Calculated properties

PBEsol on HSE06 geometries gives B on Al's site next to C on N's site in wurtzite AlN (P63mc) (charge 0, spin 1/2, about C1 symmetry, nucleus: Al with 3 N at 1.87 to 1.91 Å and 1 C at 2.02 Å, 2.02 Å from the atom with the most spin) (remark: the isotropic part lacks core polarization) an a$_{iso}$(²⁷Al) of 1.00 MHz and a ²⁷Al dipolar hyperfine coupling b (A$_∥$ = a$_{iso}$ + 2b) of 5.69 MHz. PBEsol on HSE06 geometries predicts that substitutional yttrium on the aluminum site paired with an aluminum-site vacancy in α-Al$_2$O$_3$ (charge 0, spin 1/2, about C1 symmetry, nucleus: Al with 6 O at 1.82 to 2.00 Å, 1.87 Å from the atom with the most spin) (remark: a lower, rearranged state exists; the isotropic part lacks core polarization) has an a$_{iso}$(²⁷Al) of -18.7 MHz and a ²⁷Al dipolar hyperfine coupling b (A$_∥$ = a$_{iso}$ + 2b) of 0.90 MHz.